DFT results

We ran DFT-PBE on triclinic Zr₂N₂O (P1) (-4.5% uniaxial strain along [001], other dimensions held) and found that its mean distance to the nearest neighbour is 2.076 Å, its shortest distance from Zr to its first shell of neighbours is 2.041 Å and its longest distance from Zr to its first shell of neighbours is 2.460 Å.
When cubic SnO (F4̄3m) is calculated with DFT-PBE (remark: doubtful: the cell is unstable against strain in DFT), the elastic constant C11 is 62.41 GPa, the elastic constant C12 is 57.91 GPa and the elastic constant C44 is -30.74 GPa.